Computed values

* Co2PtCu4 in R3m: MACE-MPA-0 (machine-learned potential) formation energy per atom 0.07 eV atom⁻¹
* La3Pt3Bi4 in #220: revTPSS (remark: doubtful: it includes the strain energy of another functional's geometry) formation energy per atom -0.90 eV atom⁻¹
* ReMoO6 in #123: RPBE (remark: doubtful: it includes the strain energy of another functional's geometry) formation energy per atom -1.63 eV atom⁻¹
* Ge2SiN4 in #6: DFT-PBEsol formation energy per atom -0.42 eV atom⁻¹
* SbGaAlP3 in P3m1: DFT-PBEsol formation energy per atom -0.11 eV atom⁻¹
* Au3Pd4Sn2 in #164: DFT-PBEsol formation energy per atom 0.01 eV atom⁻¹
* LiBSiO4 in #82: DFT (LDA) (remark: doubtful: it includes the strain energy of another functional's geometry) formation energy per atom -2.86 eV atom⁻¹
* In2NSb in #156: RPBE (remark: doubtful: it includes the strain energy of another functional's geometry) formation energy per atom 0.24 eV atom⁻¹
* LaC6 in P63/mmc: MACE-MPA-0 (machine-learned potential) formation energy per atom -0.13 eV atom⁻¹
* YSc2AlN4 in #12: PET-MAD-S 1.6 (machine-learned potential) formation energy per atom -1.82 eV atom⁻¹
* LaYAl2O6 in #155: DFT-PBEsol (remark: doubtful: it includes the strain energy of another functional's geometry) formation energy per atom -3.36 eV atom⁻¹
* Ti3W3Al2C4 in P3m1: DFT-PBEsol (remark: doubtful: it includes the strain energy of another functional's geometry) formation energy per atom -0.55 eV atom⁻¹
* Pt4S3Se2Te3 in #156: PBE+D3(BJ) formation energy per atom 0.00 eV atom⁻¹
* Al4Te2SeS in #156: PBE+D3(BJ) formation energy per atom -0.48 eV atom⁻¹
* Ti6AlBSb in #174: DFT-r2SCAN (remark: doubtful: it includes the strain energy of another functional's geometry) formation energy per atom -0.50 eV atom⁻¹
* NbTi3O8 in #10: revPBE formation energy per atom -2.83 eV atom⁻¹
* CaCdO2 in #123: PW91 formation energy per atom -1.76 eV atom⁻¹
* thortveitite-type indium pyrosilicate: MACE-MPA-0+D3(BJ) (machine-learned potential) formation energy per atom -2.48 eV atom⁻¹
* Mg2ZnTe3 in I-4m2: PET-MAD-S 1.6 (machine-learned potential) formation energy per atom -0.91 eV atom⁻¹
* MgZnAl4O8 in #216: DFT-PBEsol (remark: doubtful: it includes the strain energy of another functional's geometry) formation energy per atom -2.85 eV atom⁻¹
* ordered InTe0.5S0.5 in #46: DFT-PBE formation energy per atom -0.34 eV atom⁻¹
* BaAu4P2 in #166: DFT-r2SCAN (remark: doubtful: it includes the strain energy of another functional's geometry) formation energy per atom -0.30 eV atom⁻¹
* Ga4PBiSb2 in #82: DFT (LDA) formation energy per atom -0.11 eV atom⁻¹
* Sn2Ge2SeTe3 in Cm: DFT-PBEsol (remark: doubtful: it includes the strain energy of another functional's geometry) formation energy per atom -0.20 eV atom⁻¹